First-principles data

[DFT-PBEsol] orthorhombic barium silicide, +1.6% biaxial strain in the (010) plane: strain energy = 2.682 meV per atom, direction-averaged in-plane stress σip (positive for tension) = 0.932 GPa
[PET-OMat-S (machine-learned potential)] La4Pt2SiGe5 in Fmm2: enthalpy of formation = -0.95 eV per atom
[DFT-r2SCAN] CdHgLaSc in No. 216: calculated band gap = 0.00 eV
[DFT-PBEsol] Ba3BrCl5 in No. 38: polycrystalline transverse sound velocity = 1.669 km/s, ΘD (elastic) = 181.1 K